Computed values

Compound & Symmetry & System & Method & Remark & Result \\
\hline
MnP4O11 & P21/c & - & r2SCAN+U & - & density 2.65 g/cm3; formation energy with respect to competing phases -15 meV atom⁻¹ \\
ZrSnO4 & P2/c, #13 & - & HSE & - & calculated band gap 5.3 eV \\
TaNiAs & Pnma, #62 & - & the RPA on formation and cohesion (on r2SCAN's orbitals) & - & atomisation energy per atom within the random phase approximation (RPA) 5.50 eV/atom; E_f (RPA) -0.45 eV/atom \\
CsCrF4 & P-62m, #189 & - & r2SCAN+U & - & shear modulus μ 22 GPa; E 54 GPa \\
Rb2S2 & P-62m & (11-20) surface & r²SCAN & may be polar & surface formation energy 0.3 J m-2 \\
La4Se2Br3 & P-3m1 & - & r2SCAN+rVV10 & - & formation energy from the elements -2.0 eV/atom \\
MnNi6Al & P4/mmm & - & r²SCAN & - & incompressibility 193 GPa \\
C40 VSi2 & P6422, #181 & - & r²SCAN & the magnetic order is undecided & net magnetization 0.1 μ_B/atom \\
SnI2Cl2 & C2/c, #15 & - & HSE & - & calculated band gap 3.2 eV \\
GaTi8N4 & I4/m, #87 & - & r²SCAN & - & incompressibility 181 GPa \\
CaCu2Zn9(210) & I41/amd, #141 & - & r²SCAN & - & work function φ 4.0 eV \\
CaZnSiO4·H2O & Cc & - & r2SCAN+rVV10 & - & formation energy from the elements -2.3 eV/atom \\